Compound & Space group & Functional & Result \\
\hline
Rb$_2$KNbO$_8$ & I-42m & MACE-MPA-0 (machine-learned potential) & elastic tensor component C$_{44}$ 14.34 GPa; Voigt-Reuss-Hill Poisson ratio ν$_{VRH}$ 0.315; longitudinal wave speed c$_L$ in a polycrystal 4.107 km s⁻¹; transverse acoustic velocity v$_T$ in polycrystalline form 2.134 km s⁻¹; Debye temperature Θ$_D$ from the average sound velocity 274.8 K \\
CrNi4 & I4/m & SevenNet-0 (machine-learned potential) & elastic tensor component C$_{44}$ 105.9 GPa \\
TaMoC$_2$ & P-3m1 & PET-OMAD-S (machine-learned potential) & elastic tensor component C$_{44}$ 223.7 GPa; Voigt-Reuss-Hill Poisson ratio ν$_{VRH}$ 0.237; longitudinal wave speed c$_L$ in a polycrystal 7.148 km s⁻¹; transverse acoustic velocity v$_T$ in polycrystalline form 4.198 km s⁻¹; Debye temperature Θ$_D$ from the average sound velocity 627.1 K \\
NbAl$_5$ & P-3m1 & PET-MAD-S 1.6 (machine-learned potential) & elastic tensor component C$_{44}$ 13.96 GPa; Voigt-Reuss-Hill Poisson ratio ν$_{VRH}$ 0.405; longitudinal wave speed c$_L$ in a polycrystal 5.715 km s⁻¹; transverse acoustic velocity v$_T$ in polycrystalline form 2.287 km s⁻¹; Debye temperature Θ$_D$ from the average sound velocity 303.3 K \\
Fe2Au3 & I4/mmm & EAM (force field) & elastic tensor component C$_{44}$ 63.63 GPa \\
InGaN2 & P4/mmm & revPBE & elastic tensor component C$_{44}$ 133.8 GPa \\
Cs$_2$Zn$_3$ZrF$_{12}$ & R-3m & PET-OMat-S (machine-learned potential) & elastic tensor component C$_{44}$ 16.92 GPa; Voigt-Reuss-Hill Poisson ratio ν$_{VRH}$ 0.290; longitudinal wave speed c$_L$ in a polycrystal 3.971 km s⁻¹; transverse acoustic velocity v$_T$ in polycrystalline form 2.160 km s⁻¹; Debye temperature Θ$_D$ from the average sound velocity 274.1 K \\
Ni$_7$Ge$_2$Si$_2$ & P3m1 & SevenNet-l3i5 (machine-learned potential) & elastic tensor component C$_{44}$ 22.60 GPa \\